{"formula": "aqueous [Pd(NH3)4]²⁺", "case": "square planar, singlet", "xc": "B3LYP-D4/C-PCM with 12 explicit outer waters", "remark": "a structure keeps a stray imaginary mode", "mean bond length from Pd to ammonia [Å]": 2.061, "number of hydrogen bonds donated to the outer waters": 6, "number of hydrogen bonds accepted from the outer waters": 0.00}